{"formula": "L12 Ir3Ti", "case": "ε_biax = -2% in the (111) plane", "xc": "MACE-MPA-0 (machine-learned potential)", "remark": "without LO-TO splitting", "highest-frequency Γ mode without LO–TO splitting [cm-1]": 223}
{"formula": "Cu3BaO4", "sg": "No. 65", "case": "ε_biax = +3% in the (010) plane", "xc": "DFT-r2SCAN", "remark": "without LO-TO splitting", "highest-frequency Γ mode without LO–TO splitting [cm-1]": 572}
{"formula": "MgZr2", "sg": "No. 139", "xc": "DFT-HSE06", "average DOS within approximately ±0.2 eV of the Fermi level [states/eV per atom]": 0.492, "Fermi-surface average of v_F [10⁵ m/s]": 3.689}
{"formula": "CdNaKSe2", "sg": "No. 119", "case": "at the lattice parameters of KNaCdTe2", "xc": "DD-r2SCANH+SOC", "calculated VBM–CBM gap [eV]": 2.51}
{"formula": "ordered TaW0.5Mo0.5P2", "sg": "No. 25", "xc": "DFT-PBEsol", "E_form [eV per atom]": -0.82}
{"formula": "NbC", "sg": "No. 221", "xc": "rMS-RPBEl", "calculated VBM–CBM gap [eV]": 0.00, "observed": "NbC (NaCl type, Fm-3m): band gap 0 eV (a metal, no gap)"}
{"formula": "Ag2ZnSnS4", "sg": "I-4", "case": "at 4 GPa", "xc": "PET-OMAD-S (machine-learned potential)", "lowest q = 0 optical phonon frequency ν_opt (minus sign if imaginary) [cm-1]": 13.26}
{"formula": "LiNaTeO4", "sg": "No. 82", "xc": "DFT-HSE06", "calculated VBM–CBM gap [eV]": 4.82}
{"formula": "3R-MoSe2", "sg": "No. 160", "xc": "rVV10", "calculated E_g^dir [eV]": 1.371, "observed": "MoSe2 (P63/mmc): smallest direct gap 1.55 eV (single crystal, 300 K, A exciton transition energy, exciton binding not added, piezoreflectance)"}
{"formula": "ZrVWSi6", "sg": "Fmm2", "xc": "DFT-r2SCAN", "E_form [eV per atom]": -0.28}
{"formula": "RhMo", "sg": "No. 11", "case": "at the lattice parameters of TaRh", "xc": "SCAN+rVV10", "average DOS within approximately ±0.2 eV of the Fermi level [states/eV per atom]": 0.871, "Fermi-surface average of v_F [10⁵ m/s]": 4.330}
{"formula": "NbPt", "sg": "Pmma", "xc": "DFT-r2SCAN", "lowest q = 0 optical phonon frequency ν_opt (minus sign if imaginary) [cm-1]": 83.17}
{"formula": "chalcopyrite In0.5Ga0.5P", "xc": "DFT-HSE06", "remark": "doubtful: it includes the strain energy of another functional's geometry", "E_form [eV per atom]": -0.42}
{"formula": "LaSb2O4I", "sg": "P4/mmm", "xc": "DFT (LDA)", "electron effective mass [m_e]": 0.18}
{"formula": "GaAgZr4", "sg": "No. 97", "xc": "DFT-r2SCAN", "volume [Å³ per atom]": 20.8}
{"formula": "AlAg5", "sg": "No. 189", "xc": "EAM (force field)", "volume [Å³ per atom]": 17.1}
{"formula": "Ni4N", "sg": "Pm-3m", "case": "-2.4% biaxial strain in the (001) plane", "xc": "DFT-HSE06", "remark": "doubtful: the cells may be in different spin or electronic states, so their differences needn't come from the stated change", "magnetic moment per atom [Bohr magnetons per atom]": 0.45}
{"formula": "Mg3ZnO4", "sg": "R-3m", "xc": "DFT-r2SCAN", "E_form [eV per atom]": -2.67}
{"formula": "LaPdNiP2", "sg": "I-4m2", "xc": "DFT (LDA)", "average DOS within approximately ±0.2 eV of the Fermi level [states/eV per atom]": 0.343}
{"formula": "BiAuLiCs", "sg": "No. 40", "xc": "GW (G0W0@r2SCAN)", "calculated VBM–CBM gap [eV]": 0.68}
{"formula": "cubic SnCa2", "sg": "No. 225", "case": "ε_[001] = +2%, uniaxial", "xc": "DFT-HSE06", "calculated E_g^dir [eV]": 1.153, "observed": "unstrained SnCa2 (Pnma): band gap 0.9 eV (298 K, from conductivity slope or optical absorption edge, not stated which)"}
{"formula": "AlGa2SbTe3", "sg": "No. 8", "xc": "DFT-HSE06", "volume [Å³ per atom]": 31.4}
{"formula": "Cu2YLaSe4", "sg": "No. 164", "xc": "SevenNet-0 (machine-learned potential)", "E_form [eV per atom]": -1.11}
{"formula": "TlNbO4", "sg": "P2/c", "xc": "DFT-r2SCAN", "volume [Å³ per atom]": 12.8}